First-principles data

transition-state theory with Eckart tunneling on ωB97M-V//ωB97X-D3(BJ) gives the gas-phase ligand exchange Cu(iPr-amd) + SiH(CH3)3 → CuH + Si(CH3)3(N(C(CH3)(NCH(CH3)2))(CH(CH3)2)) (iPr-amd: N,N'-diisopropylacetamidinate) (remark: not checked against measurements) a log10(k∞/k_coll) at 100 °C of -8.5, a log10(k∞/k_coll) at 200 °C of -8.2, a log10(k∞/k_coll) at 300 °C of -7.9 and a log10(k∞/k_coll) at 400 °C of -7.7. HSE06-D3(BJ)//r²SCAN+rVV10 predicts that the etch step (*O)2SiF(OH) + HF(g) + NH3(g) → (*O)SiF2(OH) + *OH + NH3(g) (HF breaking the Si-O back bond, with NH3 as the proton's relay) on OH-terminated α-quartz SiO2(0001) (9.7 geminal silanols/nm²) (1.44 nm² cell) (remark: not checked against measurements) has a ΔEr from isolated reactants to desorbed products of -0.22 eV, a reaction energy from the separated reactants to the adsorbed products, before desorption of -0.30 eV and an energy change on desorption of the gaseous product of 0.08 eV. hybrid DFT (HSE06) predicts that substitutional titanium (Ti_Ga) near the interface in an amorphous Al2O3-on-InGa3Zn2O8 stack, both layers amorphous (0.4 Å into the amorphous InGa3Zn2O8 from interface 1, at a site bonded to 4 O) (remark: one site in one model; shallow levels aren't counted) has a charge state stable throughout the band gap of amorphous InGa3Zn2O8 of 1 e. ωB97M-V/C-PCM//B3LYP-D4 predicts that Ti–O bond cleavage in TiF3-OTi(OH)3 (a cluster model of TiO2) by H3PO4 in aqueous solution (3 further explicit waters, etchant at 1 mol/L, a path on which the metal first binds the new group) (remark: this method missed its lab check; includes the metal's uptake of water; the metal may hold too few waters; forms with a further bridge, which can be much lower, were left out) has a free energy of the pre-reaction complex with respect to the isolated reactants at 25 °C of -51.5 kJ mol⁻¹, a G(TS1) − G(separated reactants) for Ti–O formation at 25 °C of -28.5 kJ mol⁻¹, a Gibbs free energy at 25 °C of intermediate Int1 (after the metal binds a new ligand other than water, before bond cleavage) referenced to the infinitely separated reactants of -75.2 kJ mol⁻¹, a TS2 free energy referenced to the free reactants (H-transfer step, T = 25 °C) of -47.2 kJ mol⁻¹, a relative Gibbs energy ΔG of INT2 (bond uncleaved, incoming non-water group bound to the metal, 25 °C, separated reactants as zero) of -60.2 kJ mol⁻¹ and a free energy of the third transition state (Ti-O bond breaking) with respect to the isolated reactants at 25 °C of -22.9 kJ mol⁻¹. TASK gives nitrogen substituting for oxygen together with added hydrogen near the amorphous HfO2/amorphous InGa3Zn2O8 interface (0.6 Å into the amorphous InGa3Zn2O8 from interface 1) (remark: one site in one model; the passivant doesn't stay bonded at the defect; includes a wider rearrangement of the stack; the same calculation in HSE06 missed its lab check) an ε(+5/+4) − E_VBM, a-InGa3Zn2O8 of 1.63 eV, an ε(+5/0) − E_VBM, a-InGa3Zn2O8 of 1.57 eV and an ε(+4/0) − E_VBM, a-InGa3Zn2O8 of 1.55 eV. hybrid DFT (HSE06) gives polar orthorhombic (Pca21) ZrO2 with C on 3.12% of the anion sites and compensating vacancies on 3.12% of the O sites (stress-free, Zr32C2O60 cell, single domain, axis 1 the long one and 3 along the polarization as counted from fluorite) (remark: not checked against measurements) an elastic modulus C11 of 342 GPa, an elastic modulus C22 of 406 GPa, an elastic modulus C33 of 406 GPa, an elastic modulus C23 of 136 GPa, an elastic modulus C13 of 104 GPa and an elastic modulus C12 of 133 GPa. r²SCAN+rVV10 predicts that the reaction Zr* + 4 F* + 3 HCOOH(g) → ZrF(HCOO)3(g) + 3 HF(g) at the added Zr atom (originally bonded to 6 F) on β-ZrF4(100) plus one ZrF4 formula unit (1.54 nm² cell) (remark: this method missed its lab check on which materials etch) has a net reaction energy per atom removed of 2.53 eV. r²SCAN+rVV10//rev-vdW-DF2 predicts that the reaction Mo((CH3)3CN)2Cl2* → Mo((CH3)3CN)Cl2* + (CH3)3CN* on Mo(110) precovered with 9.1 CO per nm² (1.75 nm² cell) (remark: the same calculation in rev-vdW-DF2 missed its lab check on clean surfaces' barriers; the barrier may be far too high, as the path may not begin at the reactant's lowest pose; the surface itself rearranges; the layer rearranges into a higher form than its reference, and a lower one may exist; the clean surface was searched harder than the layer; only an estimate, as no saddle converged) has a change in transition-state energy from the clean surface, with both energies relative to the gas of 4.44 eV.